Formula, Case, Functional, Remark, Result
gaseous GeCl2(OMe)⁻, "singlet, anion of: dichloro(methoxo)germanium", ωB97X-D3(BJ), -, Ge Hirshfeld charge 0.11 e; Hirshfeld partial charge on each chlorine atom -0.37 e; methoxo ligand charge (Hirshfeld) -0.36 e
"O2 adsorbed on Si0.5Ge0.5(100)-(2×1), with one H on each dimer atom", "coverage 0.82 per nm², intact", r2SCAN+rVV10, "one random arrangement of the alloy; at best metastable, as a reacted form is lower in r2SCAN+rVV10; a bond of the surface opens", deformation energy of the surface 3.72 eV; E(adsorbate in adsorbed geometry) − E(relaxed free adsorbate) 1.91 eV; interaction energy between the distorted adsorbate and distorted surface -5.83 eV; change in nonlocal dispersion energy on adsorption -0.15 eV; adsorption ΔZPE 0.06 eV; maximum harmonic frequency of the adsorbate 781 cm^-1
gas-phase reaction CH3CH2NHCH3 → CH3NH2 + C2H4, -, ωB97M(2)//PBE0-D3(BJ), not checked against measurements, ΔH_rxn at 298 K 82.1 kJ/mol
gas-phase reaction P(OtBu)3 → P(OtBu)2 + OtBu, -, ωB97M(2)//PBE0-D3(BJ), not checked against measurements, reaction enthalpy for bond cleavage at 298 K 386.0 kJ/mol